Computed values

InGaZnO<sub>4</sub> in a low-density amorphous state at 5.53 g/cm³, Zn atom (bonded to 5 O; 3.61 Å from the defect) at an O vacancy holding one H (charge +1; as H on metal; the missing O was bonded to 2 In, 1 Ga and 1 Zn; nearest metals Ga at 1.8 Å, In at 2.2 Å, In at 2.6 Å, Zn at 3.6 Å and Zn at 3.7 Å) by HSE06 on r2SCAN geometries (remark: such values missed their lab check; a learned potential made the glass; includes a lasting rearrangement of the glass) => C_Q(⁶⁷Zn) -18.9 MHz